Computed values

formula	space group	case	functional	remark	result
NbPt3	Pmmn	Au substituting for Pt (site 2 of 2), 1 in 24	DFT-HSE06	-	energy of substitution 0.95 eV
Cu₂Ni(0001) slab	P3̄m1	6.1 Å thick film	DFT (LDA)	-	calculated energy gap 0.00 eV
Ga₂InP₂Sb	Cm	-	PBEsol+D3	-	hole effective mass mh* harmonically averaged over directions 0.084 m₀
NbFeSr₂O₆(010) slab	P2₁/c	5.6 Å thick film	DFT-r2SCAN	not the ground state	VBM depth below vacuum 3.83 eV
InLaMg₂Si	I4mm	zinc substitutional on magnesium (Zn_Mg), 1/10 substitution	DFT-HSE06	-	near-Fermi-level density of states (DOS, window half-width ≈ 0.4 eV) 0.373 states/eV per atom
MoAs	P3m1	bismuth substitutional on arsenic (Bi_As), 1/18 substitution	r2SCAN+SOC	-	near-Fermi-level density of states (DOS, window half-width ≈ 0.4 eV) 0.464 states/eV per atom
Ti2Co4GaAl	P4/mmm	Pb substituting for Al, 1 in 4	r2SCAN+rVV10	-	near-Fermi-level density of states (DOS, window half-width ≈ 0.4 eV) 0.359 states/eV per atom; spin polarisation in the vicinity of the Fermi level 66.40 %; net spin magnetization integrated over the cell 9.038 Bohr magnetons; largest local spin magnetic moment μ_spin 0.992 Bohr magnetons
Al₂Ag₂Co(110) slab	I4mm	14.6 Å thick film	r2SCAN+rVV10	-	workfunction 4.72 eV
Ag₃ScY₂S₆	P31m	-	DFT-PBEsol	-	calculated energy gap 1.72 eV
CsAuTe2Se	C2/c	(110) surface, 11.6 Å film	DFT-r2SCAN	-	surface energy per unit area 0.26 J/m^2
Zr₄CSb₂As	-	thin (112̄0)-oriented layer, ca. 7 Å thick, outermost antimony exchanged for tin	DFT-PBEsol	-	workfunction 3.91 eV
NbVO₄	C2/m	-	HISS	-	largest local spin magnetic moment μ_spin 1.631 Bohr magnetons